r2SCAN+rVV10 gives a Hf atom (bonded to 4 F, and to 3 O of the surface) of intact adsorbed HfF4 on a-Al2O3 with OH coverage of 7.2 nm⁻² (adsorbed at an areal density of 0.90/nm²) (remark: one small patch, and a learned potential made the glass; the surface is metastable, as it has a lower form; a bond of the surface opens) a min. Hf-F bond distance of 1.92 angstrom, a maximum Hf–F bond length of 2.20 angstrom, a min. Hf-O bond length (to surface) of 2.30 angstrom, a length of the longest bond from hafnium to surface oxygen of 2.35 angstrom and a height above the topmost non-hydrogen atom of the adsorbate-free surface of 0.2 angstrom.
r2SCAN+rVV10 predicts that a surface Hf atom (bonded to 5 F and O; 1.8 Å below the surface's top heavy atom) of amorphous HfO2 with 6.7 F atoms/nm² (remark: one small patch, and a learned potential made the glass; the surface is metastable, as it has a lower form) has a min. Hf-F bond distance of 1.89 angstrom, a maximum Hf–F bond length of 2.16 angstrom and a d_Hf-O of 1.96 angstrom.
r2SCAN+rVV10 predicts that a Hf atom (bonded to 4 F, and to Mo of the surface) of intact adsorbed HfF4 on bare Mo(110) (coverage 0.89 per nm²) has a min. Hf-F bond distance of 1.90 angstrom, a maximum Hf–F bond length of 2.04 angstrom, an interatomic distance of the Hf-Mo bond (adsorbate to substrate) of 2.80 angstrom and a height above the topmost non-hydrogen atom of the adsorbate-free surface of 2.4 angstrom.
r2SCAN+rVV10 gives a Hf atom (bonded to 4 F, and to 3 O of the surface) of intact adsorbed HfF4 on dried amorphous SiO2, with strained, exposed Si and 1.4 free OH per nm² (coverage 0.69 per nm²) (remark: one small patch, and a learned potential made the glass; the surface is metastable, as it has a lower form; partly dissociated, with a bond stretched by over 18%; at best metastable, as a reacted form is lower) a min. Hf-F bond distance of 1.90 angstrom, a maximum Hf–F bond length of 2.33 angstrom, a min. Hf-O bond length (to surface) of 2.21 angstrom, a length of the longest bond from hafnium to surface oxygen of 2.40 angstrom and a height above the topmost non-hydrogen atom of the adsorbate-free surface of -0.6 angstrom.
r2SCAN+rVV10 predicts that a Hf atom (bonded to 4 F, and to 2 O of the surface) of intact adsorbed HfF4 on dimerized Si(100) (2×1) fully covered by OH/H pairs, one per dimer, with the OH groups in line along one side of the row (adsorbed at an areal density of 0.85/nm²) has a min. Hf-F bond distance of 1.90 angstrom, a maximum Hf–F bond length of 1.96 angstrom, a min. Hf-O bond length (to surface) of 2.34 angstrom, a length of the longest bond from hafnium to surface oxygen of 2.36 angstrom and a height above the topmost non-hydrogen atom of the adsorbate-free surface of 1.1 angstrom.
r2SCAN+rVV10 gives a Hf atom (bonded to 4 F, and to Ru of the surface) of intact adsorbed HfF4 on adsorbate-free Ru(0001) (adsorbed at an areal density of 0.99/nm²) a min. Hf-F bond distance of 1.90 angstrom, a maximum Hf–F bond length of 2.03 angstrom, an interatomic distance of the Hf-Ru bond (adsorbate to substrate) of 2.64 angstrom and a height above the topmost non-hydrogen atom of the adsorbate-free surface of 2.4 angstrom.